First-principles data

Q: What does r²SCAN+D3(BJ)-ATM give for tetragonal perovskite potassium niobate (+2% uniaxial deformation along [001])?
A: The ΔE vs. the undeformed cell is 1.669 meV/atom and the uniaxial stress (+ tensile, − compressive) is 1.907 GPa.

Q: What does DFT (PBEsol) give for ordered Ga0.5Al0.5As0.5Sb0.5 (Pmm2) (-0.8% biaxial strain parallel to (001))?
A: The ΔE vs. the undeformed cell is 1.003 meV/atom and the average in-plane normal stress (+ tensile, − compressive) is -0.777 GPa.

Task: estimate the DFT (r2SCAN) result for chalcopyrite magnesium germanium phosphide (biaxially strained by +2% in the (100) plane, cell otherwise fixed).
Answer: ΔE vs. the undeformed cell 8.322 meV/atom and average in-plane normal stress (+ tensile, − compressive) 2.900 GPa

Task: estimate the DFT (PBEsol) result for ordered In0.75Al0.25P0.75As0.25 (Amm2) (-1.2% biaxial strain parallel to (010)).
Answer: ΔE vs. the undeformed cell 2.959 meV/atom and average in-plane normal stress (+ tensile, − compressive) -1.609 GPa